DFT results

BaRhSnGe2 (I4mm) by r2SCAN -> G 38.9 GPa, Young's modulus (Y) 100 GPa, Poisson's ratio ν 0.29, crystallographic density Dx 7.27 g/cm^3, bulk modulus 79.8 GPa, universal elastic anisotropy index 0.00